Calculated properties

the reaction RhCl(CO)2(g) + 4/3 Al(CH3)3(g) → RhAl(s) + 1/3 AlCl3(g) + 2 CO(g) + 4 CH3(g)
functional: ωB97M-V with measured sublimation enthalpies and rev-vdW-DF2's formation energy of the solid
remark: this method missed its lab check
reaction enthalpy at 298 K: 3.13 eV

reaction Co(acac)3(g) + 1/2 Si2H6(g) → CoSi(s) + 9/4 CH3CHCHC(CH3)O(g) + 15/4 CO(g) + 3 H2(g), acac: acetylacetonate
functional: ωB97M-V with measured sublimation enthalpies and rev-vdW-DF2's formation energy of the solid
remark: this method missed its lab check
reaction enthalpy at 298 K: 2.73 eV

reaction 7 Al(CH3CH(CH2)CH3)3(g) + Ti(N(CH3)2)4(g) → Al3Ti(s) + 4 Al(CH3CH(CH2)CH3)2(N(CH3)2)(g) + 13/2 CH3CH(CH3)CH3(g) + 13/2 CH3C(CH2)CH3(g)
functional: ωB97M-V with measured sublimation enthalpies and rev-vdW-DF2's formation energy of the solid
remark: this method missed its lab check
reaction enthalpy at 298 K: -1.58 eV

RuCl₄(g) + 2/3 Al(CH₃)₃(g) → Ru(s) + 2/3 AlCl₃(g) + 2 CH₃Cl(g)
functional: ωB97M-V with measured sublimation enthalpies
remark: this method missed its lab check
reaction enthalpy at 298 K: -4.44 eV

reaction WOF4(g) + 5 SiH3N(CH3)2(g) → WSi2(s) + 5 CH3NCH2(g) + 2 SiF2(g) + SiO(g) + 10 H2(g)
functional: ωB97M(2) with measured sublimation enthalpies and rev-vdW-DF2's formation energy of the solid
remark: the same calculation in ωB97M-V missed its lab check
reaction enthalpy at 298 K: 6.63 eV

reaction Co(Me-amd)2(g) → Co(s) + 2 CH3NCNCH3(g) + C2H4(g) + H2(g), Me-amd: N,N'-dimethylacetamidinate
functional: ωB97M-V with measured sublimation enthalpies
remark: this method missed its lab check
reaction enthalpy at 298 K: 2.41 eV

reaction MoCp(CO)2(NO)(g) + 3/2 N2H4(g) → Mo(s) + 4 HCN(g) + 3 CO(g) + 7/2 H2(g)
functional: ωB97M(2) with measured sublimation enthalpies
remark: the same calculation in ωB97M-V missed its lab check
reaction enthalpy at 298 K: 3.29 eV

reaction 7/2 [AlH(CH3)2]2(g) + 1/3 [CuI]3(g) → CuAl2(s) + 4 Al(CH3)3(g) + Al(CH3)2I(g) + 7/2 H2(g)
functional: ωB97M(2) with measured sublimation enthalpies and rev-vdW-DF2's formation energy of the solid
remark: the same calculation in ωB97M-V missed its lab check
reaction enthalpy at 298 K: 1.17 eV

reaction Ir(acac)(CO)2(g) + 6 O2(g) → Ir(s) + 7 CO2(g) + 3/2 H2(g) + 2 H2O(g), acac: acetylacetonate
functional: ωB97M-V with measured sublimation enthalpies
remark: this method missed its lab check
reaction enthalpy at 298 K: -26.09 eV

reaction NbH3Cp2(g) + 4/3 Si3H8(g) → NbSi2(s) + 2 cyclo[CH(SiH3)CHCHCHCH](g) + 23/6 H2(g)
functional: ωB97M-V with measured sublimation enthalpies and rev-vdW-DF2's formation energy of the solid
remark: this method missed its lab check
reaction enthalpy at 298 K: -1.66 eV

reaction WOCl4(g) → W(s) + 2 Cl2(g) + 1/2 O2(g)
functional: ωB97M-V with measured sublimation enthalpies
remark: this method missed its lab check
reaction enthalpy at 298 K: 6.46 eV

the reaction Ta(CH3O)5(g) + 2 SiH4(g) → TaSi2(s) + 5 CO(g) + 23/2 H2(g)
functional: CCSD(T) with measured sublimation enthalpies and rev-vdW-DF2's formation energy of the solid
reaction enthalpy at 298 K: 6.76 eV